Simulation summary

## 4H-SiC [P63mc], Mg on Si's site, 4H polytype, quasi-cubic (k) Si site, charge -2, no free-carrier scattering, 1e20 defects/cm³, averaged over directions
r²SCAN + T-matrix and Boltzmann transport results
remark: this method missed its lab check on dopants that give free carriers
κ$_{L}$ (300 K, defect mass perturbation only): 422 W/m-K